First-principles data

According to r2SCAN+rVV10, the reaction AcOH* → AcOH at a full inhibitor layer of acetic acid (bound by AcOH + OH* → C2H3O2* + H2O; 3.9 per nm²) on amorphous Ta2O5 with 4.7 OH per 100 Å² of surface (1.27 nm² cell) (remark: an unconfirmed saddle; one patch of a glass that a learned potential made; the saddle may be that of another motion; the slab has a lower form) has an O–Ta separation at the saddle point for the bond that breaks of 3.40 Å and a lower bound on ν_imag of the transition state of 37 cm^-1.